DFT results

| formula | symmetry | method | remark | energy of formation (from solid Zr and Br₂ gas) [eV per atom] |
|---|---|---|---|---|
| zirconium(I) bromide | R-3m, #166 | rev-vdW-DF2 | not checked against measurements | -1.2 |